With r²SCAN+rVV10, we obtain for the band of the Si-O stretch of OH bonded to Si (mixed with the motion of the slab's own bonds; the higher in wavenumber of 2 such; one mode per cell) at the reacting site before the step O-H* + Si(nPr)Cl3 → O-Si(nPr)Cl2* + HCl on a-SiO2 (4.1 OH/nm²) (1.5 nm² cell) (remark: one small patch, and a learned potential made the glass) an average length of the stretching bonds of 1.620 Å, a longitudinal interatomic force constant (Cartesian IFC) of the bond of 28.6 eV/Å² and a proportion of the band due to the named motion of 66 %.